Task: estimate the PBEsol result for the band of the N-H stretch of NH bonded to Hf and N (one mode per cell) at the reacting site after the step N-HfCl3* + N2H4 → N-HfCl2(NHNH2)* + HCl (earlier: HfCl4 binds at N-H and loses Cl as HCl) on (0001)-oriented β-Si$_{3}$N$_{4}$ with 6.0 NH$_{2}$ and 6.0 NH surface species per nm² (1.5 nm² cell) (remark: not checked against measurements; the product may have lower forms; rough, from few k-points).
Answer: infrared band strength per cell, summed over the two in-plane axes 4.9 km/mol

Q: What does r2SCAN on HSE06 geometries give for a defect pair of the O self-interstitial and Ti substituting for In in bixbyite In$_{2}$O$_{3}$ (charge +2, spin 1/2, on the In site with 6 O at a mean 2.19 Å, about C1 symmetry, nucleus: Ti with 7 O at 1.91 to 2.13 Å, part of the defect, 2.13 Å from the atom with the most spin) (remark: transition-metal guests' couplings missed their lab check; in a test radical the isotropic part was over 25% off the all-electron value)?
A: The isotropic hyperfine parameter a for ⁴⁷Ti is 2.17 MHz and the dipolar hyperfine constant T for ⁴⁷Ti (A∥ = a$_{iso}$ + 2T) is 0.26 MHz.

Q: What does PBEsol give for the band of the symmetric C-H stretch of CH2 bonded to C and N (one mode per cell) at the reacting site after the step O-H* + (O)2Hf(NEtMe)2* → (O)3Hf(NEtMe)* + HNEtMe (earlier: Hf(NEtMe)4 binds at O-H and loses NEtMe as HNEtMe, then the grafted group loses NEtMe as HNEtMe to another O-H) on a-SiO$_{2}$ with 4.1 surface OH sites per nm² (1.5 nm² cell) (remark: not checked against measurements; one small patch, and a learned potential made the glass; the product may have lower forms; rough, from few k-points)?
A: The infrared band strength per cell, summed over the two in-plane axes is 34 km/mol.

Q: What does r2SCAN ΔSCF on r2SCAN+rVV10 geometries give for a Cl atom (in Cl3Zr; bonded to Zr; one of 3 alike) of the adsorbed product of the step O-H* + ZrCl4 → O-ZrCl3* + HCl on OH/H-terminated Ge(100)-(2×1) (one of each per dimer, all OH on the same side of the dimer row) (coverage 0.78 per nm²) (remark: its lab check passed, but had no case like this; the product may have lower forms)?
A: The E$_{B}$(Cl 2p3/2) (adsorbate-free surface E$_{vac}$ = 0, calibrated to one experimental line) is 202.87 eV.

Q: What does r2SCAN+rVV10 give for the etch step SOCl2(g) → Cl (on 4 Sr) + SOCl (on 1 O and 3 Sr), with the surface's Ti-O, Sr-O, Sr-O and Sr-O parted (SOCl2 breaking its S-Cl bond) on (001)-oriented tetragonal SrTiO$_{3}$ with a clean SrO-terminated surface (1.21 nm² cell) (remark: the saddle covers only a later part of the step; the saddle may be that of another motion)?
A: The zero-point vibrational energy correction to the TS energy, with separated reactants as the zero of energy is 0.05 eV.

Task: estimate the ωB97M-V//ωB97X-D3(BJ) result for the gas-phase dissociative ionization e⁻ + InCl2(hfac) → InCl2 + hfac⁺ (rearranged) + 2 e⁻ (hfac: hexafluoroacetylacetonato) (remark: not checked against measurements).
Answer: minimum energy thermochemically required for the reaction at 0 K 13.77 eV

Q: What does rev-vdW-DF2 give for the dissociation of adsorbed CH$_{3}$CH$_{2}$I to adsorbed CH$_{3}$CHI and H on Rh(111) with 1.9 preadsorbed acetylacetonate ligands per nm² (1.57 nm² cell, acac: acetylacetonate)?
A: The r(C···H) of the scissile bond in the transition structure is 1.32 Å, the rigid-slab imaginary frequency at the first-order saddle point, given as a positive number is 323 cm-1, the Q$_{ads}$^TS (Bader, net) is 0.27 e and the ZPE correction to the forward barrier is -0.14 eV.

Q: What does LAK on r2SCAN geometries give for an In atom (bonded to 6 O; 3.98 Å from the defect) at an O vacancy holding one H (charge -1; as H on metal; the missing O was bonded to 3 Ga; nearest metals Ga at 1.5 Å, Ga at 2.1 Å, Ga at 2.4 Å, Ga at 3.7 Å and Ga at 3.8 Å) in amorphous indium gallium zinc oxide with an atomic ratio of In:Ga:Zn = 1:4:1 (remark: such values missed their lab check, which had only other elements; a learned potential made the glass; metals trap two of the electrons, and in HSE06 such forms are almost never as stable as charge +1)?
A: The QCC C_Q for In-115 is 226 MHz.

Q: What does r2SCAN+rVV10 give for a freestanding (111)-oriented monoclinic ZrO$_{2}$ (P21/c) thin film with a thickness of 6 cation layers (bare, doped with 2 Y for Zr and 1 O vacancy per 49 Å² cell, dopants in the outermost cation layer) (remark: not checked against measurements)?
A: The avg. effective CN of Y is 5.4, the mean Y bond distance is 2.283 Å, the average atoms-in-molecules (AIM) charge on yttrium is 2.25 e, the closest Y···Y contact distance is 3.63 Å, the distance from the O vacancy to the nearest Y atom is 1.97 Å and the mean change in the vectors of bonds distant from the dopant sites is 0.01 Å.

Q: What does HISS give for Cl substituting for S in 2H-MoS$_{2}$ (net spin 0 μB at charge +1 and 1 μB at charge 0) (remark: this method missed its lab check)?
A: The (+1/0) CTL above the VBM is 0.76 eV and the (+1/0) CTL below the CBM is 0.56 eV.

Q: What does RPBE on r2SCAN geometries give for vacancy-assisted Ga migration in Nb$_{2}$N in No. 162 (on Nb's site, paired with a vacancy of Nb) (remark: not checked against measurements)?
A: The vacancy–solute binding energy, positive for attraction is 0.43 eV.

Q: What does RPBE give for diffusion of Si within the plane of the Σ3 (112)/[1$\bar{1}$0] symmetric tilt GB of FCC Cu (remark: the same calculation in r2SCAN missed its lab check)?
A: The diffusion activation energy along [1$\bar{1}$0], including any defect formation is 1.12 eV, the diffusion activation energy along [11$\bar{1}$], including any defect formation is 1.38 eV, the activation energy in the easiest direction minus the bulk value is -0.44 eV and the activation energy in the easiest direction minus the bulk value, plus the segregation energy is -0.59 eV.

Q: What does HSE06 give for N on O's site next to Na on Mg's site in MgO in Fm-3m (in its lowest form at each charge) (remark: the supercell may bias an open shell's anisotropy; not checked against measurements)?
A: The ΔE$_{f}$ (q = 0) at a hydrostatic volume change ΔV/V$_{0}$ = -1.5% is 130 meV, the ΔE$_{f}$ (q = 0) at a hydrostatic volume change ΔV/V$_{0}$ = +1.5% is -129 meV, the formation energy shift for q = 0 under -2% in-plane biaxial strain on (001), energetically preferred orientation is 232 meV, the formation energy shift for q = 0 under +2% in-plane biaxial strain on (001), energetically preferred orientation is -234 meV, the change in defect formation energy at -1% strain under uniaxial stress along [110] for charge state 0, most favorable orientation is 23 meV and the change in defect formation energy at +1% strain under uniaxial stress along [110] for charge state 0, most favorable orientation is -95 meV.

Task: estimate the harmonic transition-state theory on RPBE//rev-vdW-DF2 result for CF$_{3}$CHO(a) → CF$_{3}$CO(a) + H(a) on the Ir(111) surface with a preadsorbed nitrogen density of 3.9 atoms/nm² (1.03 nm² cell).
Answer: log10 of the backward rate constant in site⁻¹ s⁻¹ at 300 °C and unit coverages 6.1

Task: estimate the r²SCAN result for a ZrO$_{2}$(001) slab in No. 137 (tetragonal structure, 15.7 Å slab, relaxed in the 1×1 cell, cut between atomic planes 0.56 Å apart, with O outermost on both sides) (remark: on a k-mesh that may miss the band edges).
Answer: calculated energy gap of the slab with surface states taken into account 4.19 eV

Q: What does r2SCAN+rVV10 with HSE06 band edges give for the Cu interstitial in stibnite Sb$_{2}$S$_{3}$ (remark: a lower state may be missing)?
A: The ZPL position for hole capture by a center of charge -1 is 1.02 eV, the reorganisation energy λ for hole capture by a centre of charge -1 is 0.30 eV, the average phonon energy for hole capture in charge state -1 is 18 meV, the S (Huang–Rhys, lower bound) for h⁺ capture at q = -1 is 16.8, the classical hole capture barrier (q = -1) is 0.44 eV and the PL FWHM (300 K, hole capture, initial charge -1) is 0.30 eV.

Q: What does TASK give for a Si dangling bond (backed by three Si) with B in place of the Si near the interface of Al2O3 on Si(001) (0.9 Å into the Si from interface 1, the upper (001) face of Si against Al2O3) (remark: one site in one model; the same calculation in HSE06 missed its lab check)?
A: The (0/-1) charge transition level above the Si VBM is 0.70 eV.

Q: What does HSE06 give for Cu substituting for B in cubic BAs in No. 216 (in its lowest form at each charge) (remark: the spin is unsure; not checked against measurements)?
A: The ΔE$_{f}$ (q = 0) at a hydrostatic volume change ΔV/V$_{0}$ = -1.5% is 158 meV, the ΔE$_{f}$ (q = 0) at a hydrostatic volume change ΔV/V$_{0}$ = +1.5% is -155 meV, the formation energy shift for q = 0 under -2% in-plane biaxial strain on (001), energetically preferred orientation is 126 meV, the formation energy shift for q = 0 under +2% in-plane biaxial strain on (001), energetically preferred orientation is -405 meV, the change in defect formation energy at -1% strain under uniaxial stress along [110] for charge state 0, most favorable orientation is 45 meV and the change in defect formation energy at +1% strain under uniaxial stress along [110] for charge state 0, most favorable orientation is -145 meV.

Task: estimate the r2SCAN + transition-state theory with a kT/h prefactor result for an O vacancy near the interface of Al2O3 on cation-terminated In0.5Ga0.5As(001) (0.0 Å into the amorphous Al2O3 from interface 2, the lower cation-terminated (001) face of In0.5Ga0.5As against Al2O3, total charge +1, reaction: H in the O vacancy → the vacancy + H on a nearby anion) (remark: one path at one site in one model; not checked against measurements).
Answer: log10 k$_{f}$ (k$_{f}$ in s⁻¹, ZPE-corrected) at 125 °C -10.5 and log10 k$_{f}$ (k$_{f}$ in s⁻¹, ZPE-corrected) at 400 °C -0.7

Q: What does one-shot HSE06 on r2SCAN+rVV10 orbitals and geometries give for a freestanding (111)-oriented monoclinic Hf$_{0.5}$Zr$_{0.5}$O$_{2}$ (P21/c) thin film with a thickness of 6 cation layers (Hf and Zr in alternate planes, bare, doped with 2 N for O and 1 O vacancy per 49 Å² cell, dopants in the second cation layer) (remark: not checked against measurements; includes a lasting rearrangement of the host; the k-mesh can miss a band edge)?
A: The IP (surface near the dopants) is 6.92 eV, the IP (far surface) is 7.65 eV, the electron affinity χ on the dopant side is 1.97 eV, the EA (far face) is 2.71 eV and the calculated energy gap (counting any surface states) is 4.95 eV.

Task: estimate the DD-PBE0 on HSE06 geometries result for a defect pair of Sn substituting for Ga and Ca substituting for Ga in GaN (charge +1, spin 1/2, about C1 symmetry, nucleus: Ca with 5 N at 2.19 to 2.96 Å, part of the defect, 2.24 Å from the atom with the most spin).
Answer: C$_{Q}$(⁴³Ca) -2.78 MHz and spin density integrated over the atom's Voronoi cell 0.041 electrons

Task: estimate the rev-vdW-DF2 result for an ordered monolayer of the carboxylic acid C13H10O2 (R-COOH → RCOO* + H*, R = biphenyl-4-yl, H* on a surface anion) on pristine (110) surface of rutile SnO$_{2}$ (3.11 molecules per nm², 2 per cell) (remark: sensitive to the slab's thickness).
Answer: avg. no. of bonds to substrate 1.5 per molecule and mean molecule–substrate oxygen–tin bond distance 2.14 Å

Q: What does PBEsol give for a single Zr adatom on Re(0001) (remark: the same calculation in r2SCAN+rVV10 missed its lab check on barriers)?
A: The minimum activation energy for surface diffusion by hopping is 0.222 eV.

Task: estimate the PBE0-D3(BJ)/SMD//B3LYP-D4 result for the aqueous oxidation of the Si-Sb bond of Si(OH)3-SbH2 (a cluster model of antimony-doped silicon) by peracetic acid (3 further explicit waters, etchant at 1 mol/L, one-step oxidation) (remark: this method missed its lab check).
Answer: activation free energy at 25 °C (largest rise from the reactants or any earlier minimum) 71.1 kJ/mol and log₁₀(k$_{TST}$/s⁻¹) per bond (25 °C, [etchant] = 1 M) 0.3

Q: What does r²SCAN give for a defect pair of Zr substituting for Al and Zr substituting for Al in AlN (in its lowest form at each charge) (remark: not checked against measurements)?
A: The V$_{rel}$ (q = +1, E$_{F}$ = VBM) is 18.8 Å^3, the relaxation volume for q = +1, E$_{F}$ at the CBM is 25.5 Å^3, the change in formation energy per unit tensile biaxial strain in the (001) plane for charge state +1 with the Fermi level at the valence band maximum is -317 meV/%, the minimum ∂E$_{form}$/∂ε over orientations, uniaxial tension along [100] with lateral relaxation, charge state +1, Fermi level at E$_{v}$ is -127 meV/% and the upper limit over orientations of the formation energy vs. tensile strain slope, uniaxial stress along [100], charge +1, Fermi energy at the valence band edge is -86 meV/%.

Task: estimate the LAK on r2SCAN geometries result for an In atom (bonded to 5 O; to 6 O without the defect; 3.87 Å from the defect) at an O vacancy holding one H (charge -1; as H on metal; the missing O was bonded to 1 In, 1 Ga and 2 Zn; nearest metals Ga at 1.8 Å, Zn at 2.1 Å, In at 2.4 Å, Zn at 2.7 Å and Ga at 3.2 Å) in amorphous indium gallium zinc oxide with an atomic ratio of In:Ga:Zn = 3:2:1 (remark: such values missed their lab check, which had only other elements; a learned potential made the glass; it may ionize in a larger cell; metals trap two of the electrons, and in HSE06 such forms are almost never as stable as charge +1).
Answer: QCC C_Q for In-115 201 MHz

Q: What does PBEsol give for P diffusion along the Σ5 (210)[001] symmetric tilt grain boundary in bcc Mo (remark: the same calculation in r2SCAN missed its lab check)?
A: The ΔE$_{sub}$ of P relative to the most stable P state there is 0.00 eV and the relative stability of the P_Mo–V_Mo pair (energy above the most stable P state there) is 1.52 eV.

Q: What does PBEsol on rescaled r2SCAN geometries give for the Br interstitial in IrAl in No. 221 (most stable site, Br taken from HBr with release of H2) (remark: not checked against measurements; the real crystal is probably full of vacancies, unlike this ideal one; the small cell strains the interstitial, raising its energy)?
A: The solution energy without ZPE correction is 10.64 eV and the energy of solution corrected for zero-point vibrations using r2SCAN frequencies is 10.66 eV.

Task: estimate the LAK with a full core hole on r2SCAN geometries result for an O atom (neighbours Zn at 1.96 Å (which has 4 O), Zn at 1.98 Å (4 O), Zn at 2.01 Å (4 O), In at 2.20 Å (6 O); 2.57 Å from the defect) at an O vacancy (charge 0; the missing O was bonded to 1 Ga and 3 Zn; nearest metals Ga at 1.4 Å, Zn at 1.7 Å, Zn at 2.0 Å, Zn at 2.2 Å and In at 2.9 Å) in amorphous indium gallium zinc oxide with an atomic ratio of In:Ga:Zn = 1:1:2 (1 eV broadening, energy scale calibrated to ZnO's measured peak) (remark: such values missed their lab check; a learned potential made the glass).
Answer: O K-edge XANES onset energy at σ = 0.25 Mb 531.73 eV, centroid energy of the O K-edge absorption spectrum between 528 and 548 eV 538.89 eV, photon energy of the 1st of 4 absorption maxima at the oxygen K edge 533.6 eV, energy position of oxygen K-edge XANES peak 2 of 4 537.4 eV, energy of the 3rd of 4 absorption maxima at the oxygen K edge 541.7 eV and E$_{peak}$ (O K-edge XAS, peak 4 of 4) 543.5 eV

Q: What does r2SCAN+rVV10 give for the reaction Si-O + HBr → Si-Br + H-O of one molecule with one Si-O bond in amorphous SiOCN containing 11 atomic percent hydrogen (modeled as Si$_{40}$O$_{40}$N$_{18}$C$_{10}$H$_{14}$) (at one 1.67 Å bond picked for a low product, with the attacked Si bonded to 3 O and 1 C, and the leaving O to 2 Si at an angle of 153° to the bond) (remark: barely checked against measurements; the glass is a bond-switching model; probably about 0.2 eV too low, to judge by coupled cluster on molecules)?
A: The transition-state energy relative to the gas-phase molecule and pristine glass is 1.01 eV and the ΔE‡ relative to the molecule's lowest minimum beside the bond is 1.59 eV.

Q: What does r²SCAN give for a defect pair of the H interstitial and S on a lattice site in diamond (C) (charge -1, Cs symmetry, local vibrational mode: the 2nd highest of 3, a bend or wag of H across its bond to S)?
A: The proportion of the vibrational mode's kinetic energy localised on the hydrogen of the defect is 0.96 and the angular deviation from ⟨110⟩ of the motion of the hydrogen atom in the defect is 2 °.

Q: What does binary-encounter-Bethe (BEB) theory on Hartree-Fock orbitals with an ωB97M-V threshold give for gaseous PtCl2(PMe3) (name: dichloro(trimethylphosphine)platinum) (remark: not checked against measurements)?
A: The Maxwell-averaged electron ionisation rate coefficient ⟨σv⟩ at T$_{e}$ = 2 eV is 6.4e-16 m³/s, the Maxwell-averaged electron ionisation rate coefficient ⟨σv⟩ at T$_{e}$ = 3 eV is 4.9e-15 m³/s, the Maxwell-averaged electron ionisation rate coefficient ⟨σv⟩ at T$_{e}$ = 5 eV is 3.1e-14 m³/s and the Maxwell-averaged electron ionisation rate coefficient ⟨σv⟩ at T$_{e}$ = 10 eV is 1.6e-13 m³/s.